DFT results

LaSbO4 (C2/c), (001) surface plane, 10.2 Å thick film by PBEsol+D3(BJ) (remark: doubtful: it includes the strain energy of another functional's geometry) → surface energy 1.44 J/m²
TlCdCrCl6 (P312), (11-20) surface plane, 13.0 Å thick film by r²SCAN → surface energy 0.27 J/m²
HfPt3Pd4 (Immm), (010) surface plane, 8.0 Å thick film by GGA-PBEsol → surface energy 2.19 J/m²
TlCdBr3 (Pnma), (001) surface plane, 15.2 Å thick film by HSE → surface energy 0.07 J/m²
ordered Mg0.5Hg0.5S (Cm), (010) surface plane, 6.2 Å thick film by r²SCAN → surface energy 0.48 J/m²
AgNO3 (P21212), (001) surface, 15.3 Å film by r²SCAN+SOC → surface energy 0.29 J/m²
Hf2MnRh (Fm-3m), (110) surface plane, 9.0 Å thick film by r²SCAN (remark: doubtful: it includes the strain energy of another functional's geometry) → surface energy 1.99 J/m²
MgCdZn3Te5 (R3m), (11-20) surface, 6.6 Å film by GGA-PBEsol → surface energy 0.32 J/m²
V3Mo (Cmcm), (110) surface plane, 14.6 Å thick film by r²SCAN → surface energy 2.97 J/m²
MgAg2SiSSe3 (Cm), (010) surface, 12.2 Å film by r²SCAN → surface energy 0.45 J/m²
ordered InTe0.5S0.5 (Pmn21), (110) surface plane, 9.4 Å thick film by HSE (remark: doubtful: it includes the strain energy of another functional's geometry) → surface energy 0.24 J/m²
orthorhombic CrB, (100) surface plane, 8.7 Å thick film by PET-OMat-S (machine-learned potential) → surface energy 3.91 J/m²